{"compound": "trigonal Ti5Hg3B4CN", "space_group": "P3m1, no. 156", "method": "GGA-PBEsol", "formation energy [eV/atom]": -0.9}